Calculated properties

TaC (Fm-3m), dissolved Ge, rich limits set by the pure elements or spontaneous vacancies, ignoring other compounds by RPBE on r2SCAN geometries (remark: the same calculation in r2SCAN missed its lab check) => equilibrium activation energy of diffusion by C vacancies, from its most stable site (Ta-rich) 3.92 eV, equilibrium activation energy of diffusion by C vacancies, from its most stable site (C-rich) 5.17 eV